Relaxed structures from a DFT study of interstitial As in Ga3AlP4 (P-43m)

They can include metastable forms and reference structures, such as a clean host or a free molecule. Learned potentials proposed many of the starting structures, and made any amorphous part.

A periodic cell (Al6AsGa18P24, charge +2, atomic moments summing to 0.6 μB), relaxed in r2SCAN with forces of up to 0.23 eV/Å left:
49
Lattice="-5.4595 -5.4595 5.4595 -5.4595 5.4595 5.4595 -5.4595 0 -10.9189" pbc="T T T"
As -6.869 1.213 -6.727
Ga -8.241 -2.683 -5.394
Ga -8.26 2.842 -5.386
Al -5.373 -0.116 -5.325
P -9.483 -4.312 -4.078
P -9.565 1.387 -4.057
P -6.873 -1.372 -4.008
P -4.107 1.351 -4.02
P -11.555 -4.01 -3.474
Ga -2.769 -0.033 -2.668
Ga -8.145 0.094 -2.691
Ga -10.966 2.718 -2.672
Ga -5.451 2.725 -2.665
Ga -5.499 -2.726 -2.645
Ga -11.024 -1.946 -2.59
P -6.859 -4.1 -1.305
P -4.145 -1.365 -1.309
P -12.352 1.383 -1.284
P -6.81 1.395 -1.299
P -9.561 4.011 -1.294
P -9.465 -1.192 -1.189
Al -5.498 -0.017 0.046
Ga -8.2 -2.776 0.084
Al -10.962 0.094 0.127
Ga -8.192 2.693 0.084
P -12.267 -1.372 1.424
P -6.89 -1.348 1.416
P -4.135 1.339 1.41
P -6.86 4.103 1.407
P -9.586 1.402 1.465
Ga -2.929 -0.173 2.75
Ga -5.518 2.709 2.719
Ga -5.581 -2.74 2.767
Ga -8.248 -0.007 2.789
Ga -13.612 -0.111 2.881
P -6.872 -4.12 4.139
P -6.88 1.394 4.095
P -4.136 4.059 4.067
P -9.581 -1.367 4.159
P -4.245 -1.432 4.195
Al -5.532 5.334 5.415
Ga -8.228 -2.764 5.51
Al -10.957 -0.011 5.51
Al -5.491 0.114 5.451
Ga -8.261 2.7 5.471
P -7.021 -1.091 6.777
P -9.661 1.42 6.858
P -6.89 4.019 6.862
Ga -8.352 0.144 8.278

A periodic cell (Al6AsGa18P24, charge +2, atomic moments summing to 0.5 μB), relaxed in r2SCAN with forces of up to 0.14 eV/Å left:
49
Lattice="-5.4595 -5.4595 5.4595 -5.4595 5.4595 5.4595 -5.4595 0 -10.9189" pbc="T T T"
Ga -8.198 0.037 -8.103
P -9.545 -1.366 -6.811
P -6.806 1.384 -6.812
P -9.528 4.063 -6.824
Ga -8.185 -2.748 -5.467
Al -5.469 -0.019 -5.481
Al -10.912 -0.014 -5.449
Ga -8.174 2.716 -5.441
P -9.532 -4.078 -4.069
P -12.274 -1.357 -4.082
P -6.824 -1.381 -4.118
P -9.527 1.333 -4.106
P -12.233 4.043 -3.982
Ga -2.743 0.028 -2.942
Ga -10.918 -2.73 -2.731
Ga -13.632 -0.026 -2.711
Ga -8.177 -0.029 -2.737
Ga -10.811 2.599 -2.636
P -9.554 -1.37 -1.391
P -4.214 -1.434 -1.438
P -12.293 1.338 -1.35
P -6.832 1.371 -1.404
P -9.546 4.081 -1.361
As -2.488 -0.325 -0.279
Ga -8.197 -2.726 -0.048
Al -16.238 0.008 -0.005
Al -10.917 -0.039 -0.012
Al -5.522 0.025 -0.01
Ga -8.19 2.703 -0.024
P -9.596 -4.053 1.304
P -6.849 -1.368 1.33
P -9.533 1.322 1.324
P -6.818 4.065 1.332
P -12.287 -1.369 1.361
P -4.111 1.383 1.375
Ga -5.38 -2.62 2.633
Ga -11.014 2.583 2.591
Ga -10.932 -2.72 2.719
Ga -13.652 -0.027 2.719
Ga -8.197 -0.022 2.712
Ga -5.471 2.759 2.744
P -6.781 -3.984 4.043
P -9.568 -1.356 4.071
P -12.302 1.344 4.086
P -6.789 1.313 4.051
Al -10.936 -0.018 5.431
Ga -8.211 -2.643 5.475
Ga -8.188 2.493 5.462
P -9.587 1.297 6.855

A periodic cell (Al6AsGa18P24, charge +2, atomic moments summing to 0.5 μB), relaxed in r2SCAN with forces of up to 0.23 eV/Å left:
49
Lattice="-5.4595 -5.4595 5.4595 -5.4595 5.4595 5.4595 -5.4595 0 -10.9189" pbc="T T T"
P -6.841 -1.364 -9.517
Ga -8.217 -0.038 -8.157
P -9.553 -1.392 -6.784
P -9.574 4.065 -6.782
P -6.859 1.276 -6.747
Ga -8.106 2.797 -5.48
Ga -8.208 -2.717 -5.396
Al -5.423 -0.03 -5.402
Al -10.919 5.426 -5.414
P -9.52 -4.155 -4.072
P -6.781 -1.407 -4.061
P -9.558 1.431 -4.056
P -4.085 1.327 -4.021
P -10.6 -0.334 -2.988
Ga -10.96 -2.962 -2.706
Ga -7.969 0.046 -2.707
Ga -2.712 -0.042 -2.667
Ga -10.952 2.813 -2.649
P -4.083 -1.379 -1.308
P -12.304 1.385 -1.313
P -6.771 1.41 -1.277
P -9.529 4.093 -1.306
As -9.496 -1.429 -1.209
Al -5.442 -0.025 0.045
Al -10.966 0.063 0.123
Ga -8.183 2.734 0.066
Ga -7.999 -2.928 0.18
P -12.269 -1.376 1.432
P -6.795 -1.381 1.428
P -4.096 1.346 1.419
P -9.533 1.372 1.427
P -6.813 4.086 1.41
Ga -5.446 -2.758 2.777
Ga -10.879 -2.733 2.778
Ga -13.634 -0.026 2.79
Ga -8.184 -0.021 2.762
Ga -10.884 2.716 2.798
Ga -5.463 2.717 2.753
P -6.792 -4.133 4.126
P -9.514 -1.387 4.138
P -12.218 1.301 4.123
P -6.847 1.382 4.105
Ga -8.236 -2.849 5.423
Al -5.471 0.005 5.368
Al -10.883 -0.051 5.511
Ga -8.19 2.719 5.507
P -6.882 -1.378 6.86
P -9.56 1.364 6.851
Ga -8.267 0.027 8.262

A periodic cell (Al6AsGa18P24, charge +1), relaxed in r2SCAN with forces of up to 0.10 eV/Å left:
49
Lattice="-5.4595 -5.4595 5.4595 -5.4595 5.4595 5.4595 -5.4595 0 -10.9189" pbc="T T T"
As -6.729 1.43 -6.979
Ga -8.203 -2.818 -5.701
Ga -8.195 2.909 -5.696
Al -5.358 -0.025 -5.589
P -9.552 1.397 -4.473
P -6.802 -1.47 -4.395
P -9.498 -4.087 -4.217
P -4.112 1.312 -4.086
P -7.58 0.551 -3.998
Ga -10.832 -2.639 -2.959
Ga -10.818 2.679 -2.836
Ga -5.511 2.693 -2.778
Ga -5.517 -2.674 -2.723
Ga -2.714 0.047 -2.704
Ga -8.096 0.09 -1.885
P -12.219 1.317 -1.518
P -9.475 4.068 -1.48
P -6.86 -4.071 -1.403
P -4.108 -1.323 -1.396
P -9.614 -1.445 -1.282
P -6.641 1.568 -1.001
Ga -8.2 -2.796 0.049
Al -10.966 0.016 -0.003
Al -5.357 -0.015 0.109
Ga -8.223 2.869 0.11
P -12.312 -1.37 1.315
P -6.851 -1.359 1.336
P -9.617 1.426 1.337
P -3.996 1.395 1.354
P -6.814 4.201 1.378
Ga -5.464 -2.751 2.633
Ga -2.641 -0.041 2.608
Ga -5.438 2.759 2.636
Ga -13.626 0.031 2.651
Ga -8.234 0.029 2.669
P -4.06 -1.387 3.926
P -9.58 -1.35 4.017
P -6.835 1.405 3.957
P -6.811 -4.049 4.062
Al -5.48 -0.031 5.208
Ga -8.191 -2.691 5.372
Al -10.923 0.021 5.382
Ga -8.174 2.741 5.358
P -6.792 -1.305 6.665
P -9.546 1.4 6.699
P -6.739 4.047 6.707
Ga -8.161 0.046 8.011
P -9.561 -1.242 9.371
Al -10.897 0.027 10.828

A periodic cell (Al6AsGa18P24, charge -1), relaxed in r2SCAN with forces of up to 0.24 eV/Å left:
49
Lattice="-5.4595 -5.4595 5.4595 -5.4595 5.4595 5.4595 -5.4595 0 -10.9189" pbc="T T T"
Ga -8.166 -0.027 -8.182
P -6.855 1.312 -6.781
Ga -8.236 -2.885 -5.573
Ga -8.192 2.708 -5.451
Al -5.518 0.031 -5.32
P -6.892 -1.566 -4.237
P -9.587 -4.143 -4.104
P -12.261 -1.395 -4.114
P -9.63 1.359 -4.147
Ga -8.503 -0.297 -2.944
Ga -10.986 -2.823 -2.726
Ga -2.703 0.056 -2.675
Ga -10.928 2.727 -2.72
As -6.44 0.446 -2.296
P -14.986 -1.37 -1.377
P -4.008 -1.422 -1.363
P -12.271 1.285 -1.43
P -9.651 -1.491 -1.348
P -9.641 4.175 -1.345
P -6.36 2.168 -0.719
Al -5.409 0.029 -0.081
Ga -8.116 -2.739 -0.03
Al -10.932 -0.029 -0.009
Ga -8.329 2.906 0.09
P -6.771 -1.319 1.28
P -9.549 1.346 1.332
P -9.477 -4.034 1.366
P -12.305 -1.36 1.376
P -4.009 1.335 1.354
P -6.814 4.194 1.428
Ga -5.441 -2.718 2.654
Ga -10.804 -2.568 2.713
Ga -13.665 0 2.746
Ga -8.069 0.071 2.659
Ga -10.907 2.717 2.71
Ga -5.396 2.744 2.667
P -9.387 -1.235 4.048
P -6.726 1.379 4.035
P -6.772 -4.055 4.091
P -4.085 -1.41 4.061
P -12.253 1.348 4.066
Ga -8.157 -2.718 5.428
Al -10.887 -0.02 5.425
Al -5.461 -0.037 5.405
Ga -8.113 2.675 5.41
Al -5.467 5.428 5.437
P -9.517 1.352 6.786
P -6.816 4.066 6.814
Ga -8.177 -0.042 8.135

A periodic cell (Al6AsGa18P24, charge +2, atomic moments summing to 0.5 μB), relaxed in r2SCAN with forces of up to 0.13 eV/Å left:
49
Lattice="-5.4595 -5.4595 5.4595 -5.4595 5.4595 5.4595 -5.4595 0 -10.9189" pbc="T T T"
Al -5.643 0.148 -10.714
As -6.908 1.409 -6.742
P -9.711 4.199 -6.659
P -9.681 -1.536 -6.647
Ga -8.144 -2.774 -5.357
Al -5.373 -0.078 -5.401
Al -10.947 -0.028 -5.386
Ga -8.351 2.835 -5.348
P -9.506 -4.101 -3.99
P -12.4 -1.398 -3.955
P -6.806 -1.356 -4.045
P -9.582 1.326 -4.024
P -12.328 4.014 -4.013
Ga -5.487 2.718 -2.753
Ga -5.452 -2.724 -2.668
Ga -8.122 0.04 -2.686
Ga -2.768 -0.049 -2.736
Ga -10.931 2.684 -2.659
Ga -10.602 -2.609 -2.574
Ga -13.764 0.013 -2.576
P -6.83 -4.07 -1.314
P -4.075 -1.384 -1.316
P -12.3 1.345 -1.303
P -6.767 1.385 -1.314
P -9.534 4.051 -1.343
P -9.439 -1.23 -1.207
Al -5.419 -0.014 0.013
Ga -8.177 2.712 0.03
Ga -8.137 -2.71 0.071
Al -10.941 0.035 0.09
P -9.542 -4.085 1.379
P -12.312 -1.361 1.401
P -6.781 -1.325 1.421
P -9.556 1.405 1.403
P -6.829 4.076 1.393
P -4.078 1.435 1.481
Ga -5.5 -2.78 2.741
Ga -8.175 0.053 2.721
Ga -13.619 -0.02 2.818
Ga -2.887 -0.337 2.877
Ga -5.503 2.795 2.859
P -9.674 -1.237 3.997
P -6.895 -4.109 4.062
P -6.827 1.332 4.158
Ga -8.33 -2.635 5.155
Al -10.962 0.027 5.516
Ga -8.203 2.684 5.499
P -9.567 1.343 6.874
P -7.345 -3.571 7.334

A periodic cell (Al12AsGa36P48, charge -1), relaxed in r2SCAN:
97
Lattice="5.4595 10.9189 5.4595 5.4595 5.4595 -10.9189 -5.4595 10.9189 -5.4595" pbc="T T T"
P 1.345 17.749 -15.032
Ga 0.054 13.636 -13.577
Ga 2.73 21.808 -13.646
P 4.078 12.275 -12.298
P 1.358 15.062 -12.286
Ga 2.639 13.617 -10.989
Al -0.001 16.401 -10.904
Al 5.461 16.359 -10.861
Ga 2.744 19.1 -10.911
P 3.958 14.946 -9.669
P 4.083 9.556 -9.557
P 1.331 12.268 -9.559
P -1.365 15.022 -9.559
P 4.097 20.481 -9.553
P 1.372 17.754 -9.538
P 6.823 23.206 -9.549
Ga 5.251 13.371 -8.398
Ga 2.729 5.469 -8.199
Ga 5.449 8.185 -8.194
Ga -2.753 10.937 -8.177
Ga 2.677 10.875 -8.191
Ga -0.003 13.655 -8.188
Ga 2.758 16.373 -8.181
Ga 5.457 19.106 -8.189
Ga 2.728 21.825 -8.172
Ga -0.019 8.244 -8.149
As 6.027 15.434 -7.698
P 4.087 6.838 -6.812
P 6.827 9.533 -6.824
P 1.33 9.576 -6.782
P 4.035 12.194 -6.812
P -1.369 12.293 -6.82
P 1.366 15.02 -6.826
P 4.068 17.799 -6.781
P 1.33 20.513 -6.816
P 6.816 20.48 -6.826
P 4.097 23.195 -6.809
P 7.64 15.486 -6.046
Al 0.006 5.487 -5.477
Ga -2.742 8.197 -5.455
Ga 2.722 8.204 -5.453
Al 5.457 10.882 -5.46
Ga -2.734 13.652 -5.461
Ga 2.742 13.659 -5.471
Al 0.006 16.381 -5.457
Al 5.516 16.412 -5.453
Al 10.865 16.368 -5.456
Ga 8.181 19.11 -5.458
Ga 2.697 19.16 -5.47
Al -0.012 10.945 -5.43
Al 5.436 21.814 -5.448
Ga 8.343 13.495 -5.293
P 1.365 6.84 -4.093
P -1.373 9.562 -4.085
P 4.083 9.557 -4.079
P 6.806 12.233 -4.077
P 1.37 12.303 -4.09
P -1.36 15.009 -4.1
P 4.131 15.02 -4.132
P 1.354 17.77 -4.109
P 4.059 20.494 -4.073
P 9.653 14.975 -3.968
P 6.794 17.826 -4.033
Ga 0.042 2.802 -2.751
Ga 2.754 16.407 -2.785
Ga 2.757 5.493 -2.733
Ga -0.006 8.194 -2.719
Ga 5.464 8.201 -2.721
Ga -2.729 10.947 -2.732
Ga 2.724 10.932 -2.716
Ga 0.007 13.656 -2.721
Ga 5.467 13.656 -2.742
Ga -0.005 19.111 -2.716
P 1.407 4.121 -1.394
P 4.106 6.843 -1.352
P 1.355 9.565 -1.351
P 4.092 12.31 -1.37
P 6.823 15.025 -1.374
P 1.383 15.068 -1.423
P -1.344 17.698 -1.374
P 4.082 17.761 -1.368
P 1.344 20.486 -1.354
P -1.341 12.279 -1.348
Ga 2.734 13.732 -0.054
Al -0.013 5.415 -0.047
Ga 2.714 8.195 0.009
Al 5.434 10.942 0.007
Ga 8.187 13.654 -0.007
Al 0.022 16.364 -0.005
P 1.374 6.73 1.299
P 1.401 12.383 1.294
P 4.112 15.054 1.337
P 4.091 9.55 1.37
P 6.818 12.301 1.357
Ga 2.809 11.019 2.674
Ga 2.727 16.367 2.717
P 4.165 12.386 4.069

A periodic cell (Al12AsGa36P48, charge +1), relaxed in r2SCAN:
97
Lattice="5.4595 10.9189 5.4595 5.4595 5.4595 -10.9189 -5.4595 10.9189 -5.4595" pbc="T T T"
P 1.374 17.744 -15.001
Ga 2.592 16.202 -13.688
P 4.085 12.269 -12.28
P 4.082 23.258 -12.268
P 1.283 14.94 -12.247
As 4.076 17.508 -12.232
Al 0.002 10.915 -10.917
Al 5.449 10.908 -10.919
Ga 2.721 13.624 -10.912
Al -0.015 16.375 -10.913
Ga 2.734 19.197 -10.934
Al 5.435 21.925 -10.865
Al 5.565 16.243 -10.81
P 4.092 9.55 -9.555
P 6.725 12.371 -9.569
P 1.404 17.744 -9.603
P 1.364 12.274 -9.548
P -1.368 15.013 -9.546
P 4.049 15.004 -9.522
P 6.833 17.742 -9.534
P 4.106 20.497 -9.549
P 6.813 23.23 -9.52
Ga 2.728 5.465 -8.189
Ga 5.452 8.185 -8.192
Ga -2.719 10.931 -8.179
Ga 2.727 10.91 -8.189
Ga 0.002 13.645 -8.195
Ga 5.395 13.679 -8.155
Ga 2.722 16.394 -8.176
Ga 8.205 16.379 -8.171
Ga 0.044 19.114 -8.247
Ga 5.456 19.11 -8.182
Ga 2.713 21.843 -8.184
Ga 8.179 21.832 -8.19
Ga 5.401 24.541 -8.173
Ga 8.05 11.114 -8.147
P 1.376 9.504 -6.876
P 6.809 9.591 -6.85
P 4.099 6.82 -6.825
P -1.335 12.285 -6.815
P 4.065 12.284 -6.801
P 1.341 15.023 -6.807
P 6.81 15.023 -6.83
P 4.09 17.753 -6.82
P 1.357 20.475 -6.839
P 6.823 20.471 -6.824
P 4.07 23.18 -6.811
Ga 2.727 2.728 -5.453
Ga 2.728 8.173 -5.471
Al -0.015 10.809 -5.511
Al -5.45 10.928 -5.455
Al 5.459 10.939 -5.457
Al 5.453 16.376 -5.468
Al 0.02 16.517 -5.545
Ga 2.743 19.143 -5.467
Ga 8.19 19.102 -5.463
Ga -2.698 13.645 -5.437
Ga 2.72 13.673 -5.436
Ga 8.179 13.691 -5.441
P -1.586 15.416 -4.253
P 1.549 11.99 -4.167
P 1.366 6.812 -4.105
P -1.387 9.478 -4.111
P 4.142 9.519 -4.134
P 6.824 12.298 -4.099
P 4.09 15.022 -4.082
P 9.556 15.031 -4.086
P 6.826 17.725 -4.12
P 1.374 17.791 -4.103
P 4.1 20.486 -4.091
P -0.437 12.45 -3.407
Ga -0.085 14.551 -2.797
Ga 2.791 16.469 -2.757
Ga 5.48 19.095 -2.773
Ga -0.002 2.736 -2.73
Ga 2.725 5.452 -2.731
Ga -0.01 8.146 -2.737
Ga 2.855 10.784 -2.655
Ga 5.467 13.653 -2.727
Ga 0.004 19.14 -2.724
P 1.367 4.093 -1.357
P 4.101 6.879 -1.443
P 1.385 9.493 -1.367
P 4.115 12.278 -1.356
P 6.83 15.013 -1.366
P 4.136 17.764 -1.373
P 1.375 20.483 -1.358
P 1.451 15.19 -1.278
Ga 2.751 8.169 0.007
Al 5.477 10.916 0.016
Ga 2.733 13.61 0.002
Al 5.463 16.367 -0.007
Ga 2.716 19.068 -0.02
P 4.093 9.56 1.363
P 6.827 12.289 1.376
P 4.081 15.014 1.351
P 4.107 12.287 4.099

A periodic cell (Al12AsGa36P48, charge +3), relaxed in r2SCAN with forces of up to 0.12 eV/Å left:
97
Lattice="5.4595 10.9189 5.4595 5.4595 5.4595 -10.9189 -5.4595 10.9189 -5.4595" pbc="T T T"
Ga 2.607 16 -13.58
P 4.083 12.283 -12.287
As 4.045 17.787 -12.308
P 1.234 14.902 -12.165
Ga 2.728 8.186 -10.916
Al 5.409 10.955 -10.873
Ga 2.745 13.598 -10.882
Al -0.05 16.42 -10.889
Al 5.43 21.871 -10.88
Ga 2.631 19.208 -10.841
P 1.367 12.249 -9.557
P -1.387 15.02 -9.56
P 4.099 15.013 -9.573
P 4.078 9.555 -9.541
P 1.353 17.739 -9.54
P 4.093 20.483 -9.535
P 6.818 23.207 -9.539
Ga 2.734 5.472 -8.205
Ga 0.02 8.225 -8.182
Ga 2.717 10.918 -8.156
Ga 0.019 13.658 -8.25
Ga 5.477 13.657 -8.182
Ga 2.754 16.39 -8.198
Ga -0.003 19.098 -8.168
Ga 5.456 19.096 -8.188
Ga 2.709 21.834 -8.176
Ga 8.18 21.83 -8.186
Ga 5.402 24.515 -8.197
Ga 5.436 8.245 -8.137
Ga 8.137 10.942 -8.133
P -1.37 12.273 -6.914
P 1.394 14.982 -6.864
P 4.083 6.843 -6.83
P 1.326 9.61 -6.787
P 6.778 9.603 -6.787
P 4.101 12.296 -6.837
P 6.828 15.023 -6.82
P 4.101 17.738 -6.825
P 1.356 20.46 -6.821
P 6.829 20.458 -6.837
P 4.074 23.177 -6.812
Ga -2.838 13.744 -5.857
Ga 2.718 8.231 -5.475
Ga 2.787 13.671 -5.479
Ga 8.191 13.661 -5.461
Al 0.05 16.328 -5.511
Al 5.477 16.395 -5.454
Ga 2.718 19.086 -5.475
Al 5.46 21.812 -5.475
Al -0.061 10.98 -5.41
Al 5.434 10.968 -5.42
P 1.366 6.84 -4.135
P -1.365 9.482 -4.107
P 4.105 9.541 -4.092
P 1.443 12.276 -4.107
P 6.836 12.302 -4.086
P 4.121 15.023 -4.098
P 9.584 15.036 -4.101
P 1.343 17.707 -4.104
P 6.828 17.764 -4.087
P 4.094 20.45 -4.118
P -4.019 12.337 -4.046
P -1.43 14.933 -4.05
P -1.748 12.676 -3.753
Ga 2.742 5.508 -2.777
Ga 2.799 16.429 -2.761
Ga 2.71 21.801 -2.801
Ga 0.021 8.141 -2.72
Ga 2.785 10.896 -2.708
Ga 5.477 13.659 -2.725
Ga 0.386 13.763 -2.66
Ga -0.01 19.09 -2.748
P 1.231 4.226 -1.481
P 1.408 9.508 -1.393
P 4.116 12.287 -1.364
P 6.845 15.023 -1.378
P -1.364 17.745 -1.365
P 4.137 17.757 -1.375
P 1.392 20.44 -1.397
P 4.103 6.786 -1.342
P 1.487 15.145 -1.259
Al 0.032 21.784 -0.063
Ga 2.759 8.167 0.016
Al 0.116 10.814 0.027
Al 5.46 10.905 -0.004
Ga 2.781 13.626 0.024
Ga 8.182 13.646 -0.012
Al 5.474 16.367 -0.018
Ga 2.72 19.051 -0.029
P 6.814 12.286 1.346
P 1.37 6.828 1.363
P 4.098 9.552 1.366
P 1.375 12.286 1.357
P 4.094 15.032 1.36
Ga 2.743 10.902 2.742
Ga 5.421 13.622 2.678
P 4.117 12.287 4.109

A periodic cell (Al12AsGa36P48, atomic moments summing to 0.5 μB), relaxed in r2SCAN:
97
Lattice="5.4595 10.9189 5.4595 5.4595 5.4595 -10.9189 -5.4595 10.9189 -5.4595" pbc="T T T"
Ga 0.107 13.595 -13.527
P 1.397 15.038 -12.25
Ga 2.727 8.179 -10.906
Al 0 10.891 -10.886
Ga -2.719 13.643 -10.906
Ga 2.699 13.625 -10.946
Al 0.005 16.384 -10.91
Al 5.447 16.368 -10.925
Ga 2.736 19.102 -10.915
Al 5.439 27.254 -10.892
P 4.013 14.985 -9.632
P 4.095 20.482 -9.555
P 4.095 9.551 -9.548
P 1.36 12.277 -9.548
P -1.358 15.02 -9.548
P 1.36 17.756 -9.548
Ga 5.337 13.509 -8.339
Ga 2.754 5.441 -8.177
Ga 5.461 8.177 -8.189
Ga -2.737 10.926 -8.176
Ga 2.724 10.908 -8.18
Ga -0.001 13.645 -8.182
Ga 2.733 16.38 -8.196
Ga 5.453 19.122 -8.187
Ga 0.002 8.228 -8.137
Ga 2.74 21.8 -8.132
P 6.171 15.479 -7.532
P 4.095 6.831 -6.811
P 6.828 9.541 -6.826
P 1.368 9.581 -6.79
P -1.367 12.284 -6.813
P 4.092 12.258 -6.809
P 1.371 15.015 -6.83
P 4.015 17.834 -6.814
P 1.327 20.496 -6.8
P 6.829 20.468 -6.817
P 4.111 23.18 -6.783
As 7.706 15.437 -5.924
Al 0.011 5.461 -5.46
Al 5.473 10.894 -5.459
Ga -2.732 13.65 -5.458
Ga 2.735 13.657 -5.464
Al 0.01 16.376 -5.46
Al 5.391 16.503 -5.459
Ga -2.726 8.183 -5.448
Ga 2.733 8.197 -5.449
Al 0.004 10.937 -5.439
Ga 2.676 19.163 -5.438
Ga 8.448 13.348 -5.204
P 1.366 6.829 -4.098
P -1.365 9.563 -4.092
P 4.093 9.564 -4.088
P -4.104 12.279 -4.108
P 1.375 12.297 -4.088
P -1.36 15.013 -4.102
P 4.122 15.026 -4.123
P 1.352 17.76 -4.1
P 4.082 20.474 -4.065
P 6.818 12.208 -4.032
P 6.803 17.785 -4.038
P 9.71 14.929 -3.921
Ga 2.753 16.413 -2.764
Ga 0.029 2.758 -2.727
Ga -2.708 5.441 -2.723
Ga 2.744 5.475 -2.731
Ga 0 8.19 -2.731
Ga 5.461 8.202 -2.723
Ga -2.729 10.927 -2.729
Ga 2.734 10.928 -2.721
Ga 0.014 13.664 -2.729
Ga 5.479 13.664 -2.733
Ga -2.725 16.35 -2.725
Ga 0.001 19.114 -2.71
P 1.389 4.111 -1.374
P -1.355 6.818 -1.363
P 4.11 6.827 -1.362
P 1.362 9.559 -1.367
P -1.353 12.294 -1.371
P 4.105 12.301 -1.371
P 6.839 15.011 -1.358
P 1.4 15.053 -1.418
P -1.296 17.659 -1.375
P 4.102 17.747 -1.354
P 1.362 20.472 -1.352
Ga 2.756 13.722 -0.071
Al 0.004 5.433 -0.012
Ga 2.726 8.187 -0.016
Al 5.447 10.94 0.01
Al 0.059 16.342 0.01
P 1.35 12.403 1.245
P 1.387 6.782 1.334
P 4.084 9.547 1.36
P 6.823 12.289 1.37
P 4.113 15.02 1.359
P 1.39 17.73 1.385
Ga 2.769 11.082 2.55
P 4.126 12.307 4.082

A periodic cell (Al12AsGa36P48, charge +2, atomic moments summing to 0.6 μB), relaxed in r2SCAN:
97
Lattice="5.4595 10.9189 5.4595 5.4595 5.4595 -10.9189 -5.4595 10.9189 -5.4595" pbc="T T T"
Ga 2.577 16.21 -13.703
As 4.095 17.6 -12.257
P 4.088 23.236 -12.266
P 1.299 14.944 -12.243
Al 5.45 10.897 -10.925
Ga 2.732 13.614 -10.918
Al -0.019 16.372 -10.918
Ga 2.676 19.232 -10.889
Al 5.44 21.919 -10.852
P 4.093 9.543 -9.562
P 1.362 12.274 -9.556
P 6.754 12.335 -9.578
P -1.373 15.01 -9.554
P 1.388 17.738 -9.593
P 4.065 15.004 -9.546
P 6.84 17.731 -9.528
P 4.111 20.488 -9.542
P 6.824 23.225 -9.515
Ga 5.443 8.175 -8.201
Ga 2.733 10.911 -8.207
Ga -0.009 13.637 -8.211
Ga 5.423 13.668 -8.165
Ga 2.726 16.382 -8.186
Ga 8.207 16.365 -8.167
Ga 0.033 19.109 -8.218
Ga 5.457 19.094 -8.18
Ga 2.715 21.838 -8.181
Ga 8.181 21.823 -8.183
Ga 5.408 24.542 -8.177
Ga 8.075 11.072 -8.14
P 1.401 9.491 -6.884
P 6.792 9.582 -6.856
P 4.098 6.813 -6.832
P -1.352 12.268 -6.842
P 4.068 12.28 -6.814
P 1.331 15.015 -6.829
P 6.815 15.011 -6.825
P 4.09 17.734 -6.827
P 1.364 20.466 -6.832
P 6.818 20.461 -6.829
P 4.075 23.179 -6.814
Al -0.026 10.778 -5.57
Ga 2.733 8.156 -5.463
Al 5.449 10.933 -5.454
Ga -2.736 13.616 -5.481
Ga 2.732 13.694 -5.487
Al 5.453 16.365 -5.468
Al 0.029 16.478 -5.523
Ga 2.743 19.119 -5.47
Ga 8.184 19.097 -5.465
Al 5.462 21.827 -5.465
Ga 8.174 13.668 -5.439
P 1.498 12.053 -4.16
P -1.541 15.293 -4.213
P 1.365 6.803 -4.104
P -1.385 9.477 -4.115
P 4.119 9.523 -4.122
P -4.102 12.274 -4.102
P 6.819 12.28 -4.097
P 4.084 15.006 -4.084
P 9.551 15.017 -4.09
P 6.825 17.718 -4.117
P 1.371 17.773 -4.098
P 4.1 20.472 -4.102
P -0.549 12.371 -3.53
Ga 2.792 16.458 -2.761
Ga 5.471 19.084 -2.776
Ga 2.725 5.445 -2.733
Ga -0.004 8.14 -2.738
Ga 5.465 13.639 -2.73
Ga -0.086 14.451 -2.658
Ga 8.184 16.372 -2.732
Ga -0.003 19.123 -2.728
Ga 2.724 21.826 -2.743
Ga 2.827 10.801 -2.648
P 1.362 4.087 -1.369
P -1.366 6.805 -1.367
P 4.095 6.849 -1.416
P 1.382 9.49 -1.367
P 4.114 12.271 -1.353
P 6.822 15.004 -1.372
P 4.134 17.755 -1.368
P 1.366 20.472 -1.365
P 1.484 15.17 -1.243
Ga 2.753 8.164 0.008
Al 5.476 10.901 0.015
Ga 2.761 13.591 0.036
Ga 8.185 13.643 -0.003
Al 5.465 16.357 -0.007
Ga 2.707 19.062 -0.031
Al 0.115 10.806 0.087
P 4.09 9.549 1.363
P 6.826 12.284 1.363
P 4.093 15.01 1.366
Ga 5.459 13.636 2.728
P 4.098 12.283 4.098
Al 5.45 10.909 5.451
